First-principles data

orthorhombic MgO<sub>2</sub>Zn in Pmc2<sub>1</sub>, interstitial cobalt atom, ordered alloy | r²SCAN (remark: this charge state isn't settled) | net atomic charge of Co from Bader analysis, defect charge state +3: 1.31 e